Bi2Mn2Se5 (P-3m1) / r2SCAN / calculated band gap 1.35 eV
Rb2NbSCl5 (P4mm) / r²SCANh / calculated band gap 1.97 eV
PbPtF6 (R-3m) / an optimally tuned hybrid with spin-orbit coupling / calculated band gap 5.41 eV
BaRuH8 (I422) / r2SCAN / calculated band gap 3.47 eV
Si3P2S6 (I-43m) / r²SCANh / calculated band gap 3.83 eV
PbF2 (Fm-3m) / G0W0 with spin-orbit coupling / calculated band gap 6.71 eV; vs measured: band gap = 5.0 eV (cubic)
LaTiTaO6 (C2) / HSE06 / calculated band gap 5.32 eV
RaSr2Bi2 (C2/c) / HSE06 / calculated band gap 0.79 eV
CaEu4N3 (R-3m) / r2SCAN / calculated band gap 0.00 eV
Al3CrO6 (R32) / PBE / calculated band gap 2.52 eV
NaBaGaH6 (F-43m) / HSE06 / calculated band gap 2.18 eV
TeI6 (P2_1/m) / r²SCAN+rVV10 / calculated band gap 0.78 eV